First-principles data

gadolinium thorium telluride GdThTe4 [Imm2, #44] by r2SCAN+rVV10 => magnitude of the Gd spin magnetic moment with spin-orbit coupling 7.06 μB
NaNpI4 [C2/m] by r2SCAN+rVV10 => magnitude of the Np spin magnetic moment with spin-orbit coupling 3.70 μB, spin contribution to the total magnetic moment with SOC 3.89 μB per formula unit
LaInIrO6 [P-31c] by r2SCAN => magnitude of the Ir spin magnetic moment with spin-orbit coupling 1.07 μB, magnitude of the O spin magnetic moment with spin-orbit coupling 0.15 μB
intermetallic Mn2RuIr [P4/mmm, #123] by r2SCAN => magnitude of the Mn spin magnetic moment with spin-orbit coupling 3.38 μB